First-principles data

HfZrCN [No. 156], Ti_{Hf} defect, 1 in 9; optB88-vdW; density of states N(E) averaged over approximately EF ± 0.4 eV: 0.319 states/eV per atom
ordered W1.5Mo0.5AlN3 [No. 8]; AM05; density of states N(E) averaged over approximately EF ± 0.4 eV: 0.273 states/eV per atom
4H-barium ruthenate [No. 194], In_{Ru} defect, 1 in 8; DFT-r2SCAN; density of states N(E) averaged over approximately EF ± 0.4 eV: 0.560 states/eV per atom
ZrTi2N3 [No. 139], neutral V_{Zr} defect, 30-atom cell; DFT-PBEsol; density of states N(E) averaged over approximately EF ± 0.4 eV: 0.338 states/eV per atom
Ru2AlGe [No. 123]; DFT-PBE (remark: doubtful); density of states N(E) averaged over approximately EF ± 0.4 eV: 0.455 states/eV per atom
CoPdTe4 [P2/m], neutral Pd vacancy, 24-atom cell; RPBE; density of states N(E) averaged over approximately EF ± 0.4 eV: 0.510 states/eV per atom
ordered ZrTa0.5Nb0.5N2 [No. 25]; DFT (LDA); density of states N(E) averaged over approximately EF ± 0.4 eV: 0.348 states/eV per atom
ordered Ba0.5Ca0.5NbO3 [No. 99], Na_{Ca} defect, 1 in 4; DFT-PBEsol; density of states N(E) averaged over approximately EF ± 0.4 eV: 0.249 states/eV per atom